- Na3Cl (No. 123): r2SCAN+rVV10 maximum directional plasma frequency ωp,max 4.75 eV, plasma frequency anisotropy ωp,mid/ωp,min 3.3
- Cu3VSe4 (copper vanadium selenide) (No. 215): r2SCAN mh* along the heaviest direction 0.76 m₀, separation ΔE between the top valence band and the next lower band at the hole band edge 0.00 eV, conduction-band complexity factor 2.9
- LiAlS4 (No. 14): LDA attenuation length at a wavelength of 30.4 nm from time-dependent DFT 289.6 nm, attenuation length at a wavelength of 58.4 nm from time-dependent DFT 16.6 nm, TDDFT reflectance at 30.4 nm 0.30 %, TDDFT reflectance at 58.4 nm 14.8 %, absorption length ratio L_abs(30.4 nm)/L_abs(58.4 nm) 17.4
- BiSbO2S (No. 63): r2SCAN volume 17.0 A^3/atom
- Ca3Ga2Ti3O12 (Ia-3d): r2SCAN (remark: without LO-TO splitting) maximum zone-center phonon frequency (no LO-TO splitting) 862 1/cm
- Y2CBr2 (No. 166): HSE06+D3 calculated smallest valence-to-conduction band separation at the same k-point 1.63 eV, volumetric mass density 5.12 g/cm^3
- Cs2CdP2O7 (No. 62): r2SCAN with independent particles and HSE06's gap ε∞ (IPA) 2.50, Abbe number (νd) 65.6, polarization anisotropy of the absorption onset 0.62 eV, optical absorption coefficient α at 589 nm 0.00 per μm
- NaAlSe2 (Pna21): r2SCAN volumetric mass density 3.25 g/cm^3, energy relative to the most stable decomposition products 9 meV/atom, cohesive energy of the solid 3.65 eV/atom
- delafossite CuNbN2: HSE06 calculated smallest valence-to-conduction band separation at the same k-point 1.46 eV
- Dy3Pt4Ga4 (No. 71): a learned potential, quasi-harmonic to first order, on a structure that the potential relaxed and DFT didn't linear thermal expansion coefficient αc at 300 K calculated with a machine learning interatomic potential 7.5 10⁻⁶/K
- TlLuS2 (No. 166): r2SCAN calculated energy band gap 1.44 eV
- CsInSbBr7 (No. 8): at 0 K, r2SCAN+rVV10 maximum rij^S 8.92 pm/V, largest n³r at constant strain 59.1 pm/V, best-direction ratio of clamped n³r to the dielectric constant along the field 7.59 pm/V